First-principles data

Task: estimate the DFT (r2SCAN) result for the (110) surface of RhIr2 (space group Immm).
Answer: specific surface energy 2.5 J/m^2

Task: estimate the DFT (r2SCAN) result for HfTi2P (space group P42/n).
Answer: volume per atom 17 Å3/atom

Q: What does DFT (r2SCAN) give for NdPd3Si2 (space group Imma)?
A: The weighted surface energy of the Wulff shape is 1.24 J/m^2, the Wulff area ratio A_{hkl}/A_total for the dominant form is 28.6 %, the flatness of the equilibrium crystal shape is 1.09, the equilibrium crystal shape (ECS) elongation is 1, the sphericity of the equilibrium crystal shape is 0.95 and the ΔEf (5 nm particle) is -0.665 eV/atom.

Q: What does r2SCAN+rVV10 give for La3TlO (space group Pm-3m)?
A: The shear modulus μ is 40 GPa and the tensile modulus is 101 GPa.

Task: estimate the DFT (r2SCAN) result for wurtzite GaN (space group P63mc).
Answer: formation energy per atom -0.6 eV/atom
As measured, it has a formation enthalpy of -37.7 kcal/mol (standard heat of formation extracted from N2 equilibrium pressure curve, equilibrium N2 pressure).

Task: estimate the DFT (r2SCAN) result for the (11-1) surface of Tb2Ir2Sn (space group C2/c).
Answer: specific surface energy 1.2 J/m^2

Task: estimate the DFT (r2SCAN) result for the (001) surface of La2InO2 (space group I4/mmm).
Answer: specific surface energy 0.8 J/m^2

Task: estimate the DFT (r2SCAN) result for CaCrF4 (space group I4/mcm).
Answer: weighted surface energy of the Wulff shape 0.65 J/m^2, Wulff area ratio A_{hkl}/A_total for the dominant form 42 %, flatness of the equilibrium crystal shape 1, equilibrium crystal shape (ECS) elongation 1.24, sphericity of the equilibrium crystal shape 0.92 and ΔEf (5 nm particle) -3.431 eV/atom